- gas-phase dissociative ionization e⁻ + InH(NEtMe) → In(NEtMe) + H⁺ + 2 e⁻: PBE0-D3(BJ)//ωB97X-D3(BJ) (remark: not checked against measurements) thermodynamic energy threshold E<sub>thr</sub> at 0 K 14.69 eV
- the gas-phase dissociative electron attachment e⁻ + MoMe6 → MoMe5 + CH3⁻: r2SCAN-D4//ωB97X-D3(BJ) (remark: not checked against measurements) thermodynamic energy threshold E<sub>thr</sub> at 0 K 0.94 eV
- gas-phase ionizing electron–BH<sub>2</sub>(AsH<sub>3</sub>) collision yielding H + BH(AsH<sub>3</sub>)⁺ + 2e with the ion in a rearranged structure: CCSD(T)//ωB97X-D3(BJ) (remark: not checked against measurements; the neutral has a lower form) thermodynamic energy threshold E<sub>thr</sub> at 0 K 10.59 eV
- the gas-phase dissociative ionization e⁻ + SnH2(NH2) → SnH(NH2)⁺ + H + 2 e⁻: B2GP-PLYP-D3(BJ)//ωB97X-D3(BJ) (remark: not checked against measurements) thermodynamic energy threshold E<sub>thr</sub> at 0 K 9.85 eV